Simulation summary

Cu3Mn3Se8 (No. 166) was studied in DFT-r2SCAN, where its main component V_zz of the EFG tensor at Mn equals 0.89 ×10²¹ V/m², its (V_xx − V_yy)/V_zz at the Mn site equals 0.73, its magnitude of the Mn quadrupole coupling constant equals 7.14 MHz and its highest-frequency Mn NQR line equals 1.97 MHz.